According to r²SCAN + SOC, intermetallic Mn₂IrGa (space group P4/mmm, #123) has an orbital moments (spins along a, Mn) of 0.042 μB.